Computed values

A C atom (in C6H14N; bonded to H, N and 2 C; one of 2 alike) of the adsorbed product of the step SiH3(NiPr2) → SiH3* + NiPr2* on clean rutile TiO2(110) (coverage 0.87 per nm²) was studied in HSE06 ΔSCF on r2SCAN+rVV10 geometries (remark: not checked against measurements; the product may have lower forms), where its core-level C 1s binding-energy shift (relative to C bonded to H, N and 2 C in gaseous SiH3(NiPr2)) equals -0.11 eV.

Within HSE06 ΔSCF on r2SCAN+rVV10 geometries, a C atom (bonded to 2 H, C and Al; C-C 1.54 Å, C-Al 1.97 Å) of intact adsorbed AlEt2Cl on OH-terminated α-cristobalite SiO2(101) bearing 4.9 single Si–OH groups per square nanometer (coverage 0.61 per nm²) (remark: not checked against measurements) is found to have a core-level C 1s binding-energy shift (relative to C bonded to 2 H, C and Al in gaseous AlEt2Cl) of -0.84 eV.

A C atom (bonded to 3 H and C; C-C 1.52 Å; one of 2 alike) of intact adsorbed Ti(OiPr)4 on Cu(111) (clean surface) (coverage 0.67 per nm²) was studied in RPBE ΔSCF on r2SCAN+rVV10 geometries (remark: not checked against measurements; the hole is probably overscreened in this small cell; a charge-transfer final state, so the main line may lie higher), where its core-level C 1s binding-energy shift (relative to C bonded to 3 H and C in gaseous Ti(OiPr)4, after adding the adsorbate-free surface's work function) equals 0.85 eV.

Within HSE06 ΔSCF on r2SCAN+rVV10 geometries, a C atom (in C5H7NiO2; bonded to O and 2 C; one of 2 alike) of the adsorbed product of the step Si-H* + Ni(acac)2 → Si-Ni(acac)* + Hacac on dimerized Si(100) (2×1) with a monolayer of H, one on each dimer atom (coverage 0.85 per nm²) (remark: not checked against measurements; the product may have lower forms; less sure, as electrons probably drifted into a level that the hole pulls down) is found to have a core-level C 1s binding-energy shift (relative to C bonded to O and 2 C in gaseous Ni(acac)2) of -1.21 eV.

A C atom (bonded to H and 2 C; C-C 1.38 to 1.41 Å) of intact adsorbed Pt(MeCp)Me3 on clean (110)-oriented GaAs surface (coverage 0.74 per nm²) was studied in HSE06 ΔSCF on r2SCAN+rVV10 geometries (remark: not checked against measurements; partly dissociated, with a bond stretched by over 18%), where its core-level C 1s binding-energy shift (relative to C bonded to H, 2 C and Pt in gaseous Pt(MeCp)Me3, 1.43, 1.43 and 2.33 Å from its heavy neighbours) equals -1.21 eV.

A C atom (in C5H7O2; bonded to 3 H and C; one of 2 alike) of reacted acetylacetone (enol) (split into C5H7O2 (on La) and H (on O)) on clean hexagonal La2O3(0001) (coverage 0.83 per nm²) was studied in r2SCAN ΔSCF on r2SCAN+rVV10 geometries (remark: not checked against measurements; other products may be lower; a little less sure, as it converged slowly), where its core-level shift of C 1s with respect to the C bonded to 3 H and C in gaseous acetylacetone, averaged over 2 such atoms equals -1.12 eV and its final-state (screening) part of the C 1s shift (relative to C bonded to 3 H and C in gaseous Hacac, a mean over 2 such atoms) equals -1.18 eV.

Within r2SCAN ΔSCF on r2SCAN+rVV10 geometries, a C atom (bonded to H, O and C, and to N of the surface) of intact adsorbed butanal on amorphous Si2N2O terminated with 1.7 NH2, 3.4 OH and 3.4 NH per nm² (coverage 0.85 per nm²) (remark: not checked against measurements; one small patch, and a learned potential made the glass; the surface is metastable, as it has a lower form) is found to have a core-level C 1s binding-energy shift (relative to C bonded to H, O and C in gaseous butanal) of -1.17 eV, an initial-state part of the C 1s shift (relative to C bonded to H, O and C in gaseous butanal) of 0.43 eV and a final-state (screening) part of the C 1s shift (relative to C bonded to H, O and C in gaseous butanal) of -1.60 eV.

Within PBEsol ΔSCF on r2SCAN+rVV10 geometries, a C atom (bonded to H and 2 N; C-N 1.33 to 1.34 Å) of intact adsorbed 1,2,4-triazole on hydroxylated monoclinic ZrO2(-111) surface (4.5 bridging OH/nm²) (coverage 0.75 per nm²) (remark: not checked against measurements) is found to have a core-level C 1s binding-energy shift (relative to C bonded to H and 2 N in gaseous triazole, 1.32 and 1.34 Å from its heavy neighbours) of -1.06 eV.

A C atom (bonded to H and 2 C, and to Ru of the surface; C-C 1.44 to 1.46 Å, C-surface Ru 2.24 Å) of intact adsorbed Ru(acac)3 on Ru(0001) (clean surface) (coverage 0.63 per nm²) was studied in PBEsol ΔSCF on r2SCAN+rVV10 geometries (remark: not checked against measurements; partly dissociated, with a bond stretched by over 18%), where its C 1s BE shift from C with 4 bonded H neighbors in CH4 vapor (WF of the adsorbate-free surface added) equals -1.29 eV.

Within PBEsol ΔSCF on r2SCAN geometries, the C-Al pair (C_Si–Al_Si) in 4H-CSi (P63mc) (4H polytype, charge -1, on the Si site with 4 C at 1.88 to 1.89 Å, atom: C with 4 C at 1.63 to 1.69 Å, part of the defect) (remark: such values missed their lab check) is found to have a C 1s core-level shift with respect to the site-averaged pristine bulk value of 2.80 eV.

A C atom (bonded to 3 H and Si; one of 2 alike) of intact adsorbed SiMe2(NMe2)2 on fluorinated (001)-oriented m-HfO2 slab with 7.6 bridge-bonded F atoms per nm² (coverage 0.95 per nm²) was studied in HSE06 ΔSCF on r2SCAN+rVV10 geometries (remark: not checked against measurements; one of several forms of this termination; the surface is metastable, as it has a lower form), where its C 1s core-electron binding energy shift (ΔCEBE) from C with 3 H and one Si as bonded neighbors in an isolated Me2Si(NMe2)2 molecule equals 0.37 eV.

A C atom (bonded to 3 Si at 1.78 to 1.79 Å; 3.4 Å from the defect's centre; 1.2 Å into the 4H-SiC from the interface) at interstitial C (charge -1; spin moment 1 μB; 1.2 Å into the amorphous SiO2 from the interface) in a stack of SiO2/4H-SiC(1-100) was studied in HSE06 ΔSCF (remark: atoms' shifts narrowly missed their lab check; one small model of the interface; the mean of any spin-split line), where its C 1s binding energy shift with respect to the average in the interior of defect-free 4H-SiC equals -2.36 eV.